Simulation summary

When a (001)-oriented surface of orthorhombic Sr3SeTe2 in Immm (20.6 Å film) is calculated with SevenNet-l3i5 (machine-learned potential), the E_surf is 0.5 J m⁻².
We ran LDA on the (100) surface of Hf2Te3 in P21/m (13.9 Å film) and found that its calculated band gap is 0.0 eV.
When rhombohedral BiAuPd4Mg2 in R-3m is calculated with PBEsol, the lowest optical phonon frequency at Γ (imaginary shown as negative) is 43.58 cm-1.
We ran r²SCAN+D3(BJ) on a free-standing 2D crystal of trigonal H2P2ZrO6 in P-3 (1 layer) and found that its valence band maximum below the vacuum level is 7.2 eV.
We ran r2SCAN on a (100)-oriented surface of tetragonal TiLaGe in P4/nmm (4.1 Å film) and found that its density of states N(E) averaged over approximately E_F ± 0.2 eV is 0.609 states/eV per atom, its spin polarization P close to the Fermi level is -12.31 % and its highest spin magnetic moment among all atomic sites is 0.887 μB.
We ran PET-OMAD-S (machine-learned potential) on a (10-10)-oriented surface of hexagonal HgPdLa in P-62m (6.7 Å film) and found that its E_surf is 1.0 J m⁻².
When monoclinic MoV2TiSi2 in Pm is calculated with PET-OMAD-S (machine-learned potential), the Hill shear modulus is 48.66 GPa, the VRH Young's modulus is 133.4 GPa, the Poisson's ratio ν_H in the Hill approximation is 0.371, the aggregate compressional wave velocity V_P is 6.236 km s⁻¹, the polycrystalline transverse sound velocity is 2.825 km s⁻¹ and the Debye temperature from elastic wave velocities is 396.3 K.
When monoclinic Pt2HfS3Se3 in Cm is calculated with rVV10, the average volume per atom is 22 Å^3/atom.